Computed values

In2AlP2As (P3m1), Zn(Al) center, 1 in every 4, with +1.5% equibiaxial strain parallel to (0001) in the ordered crystal's frame; PET-OMat-S (machine-learned potential); substitutional energy 0.96 eV
cadmium mercury telluride (Cd3Hg2Te5) (Cm), In(Cd) center (site 3 of 3), 1 in every 9 substituted; SevenNet-l3i5 (machine-learned potential); substitutional energy 0.29 eV
InGa2PAs2 (P3m1), Pb(In) center, 1 in every 4 substituted; SevenNet-0 (machine-learned potential); substitutional energy 0.97 eV
calcium zirconium sulfide (CaZrS3) (Pnma), As(S) center (next to 2 Zr), 1 in every 24 substituted; DFT (LDA) (remark: doubtful: it includes the strain energy of another functional's geometry); substitutional energy 2.64 eV
Sb4Se3Te3 (P-1), Sn(Sb) center (next to 2 Se and 4 Te), 1 in every 12 substituted; PET-OMat-S+D3(BJ) (machine-learned potential); substitutional energy -0.41 eV
hafnium tin nitride (Hf3Sn3N8) (R-3m), In(Sn) center (6-fold site), 1 in every 6 substituted; DFT (PBEsol); substitutional energy 1.27 eV
calcium bismuth arsenide (Ca4BiAs) (I4mm), Ni(As) center, 1 in every 5 substituted; MACE-MPA-0 (machine-learned potential); substitutional energy 3.17 eV
molybdenum nickel silicide (MoNiSi) (F-43m), Pd(Ni) center, 1 in every 8 substituted; rSCAN (remark: doubtful: it includes the strain energy of another functional's geometry); substitutional energy 1.10 eV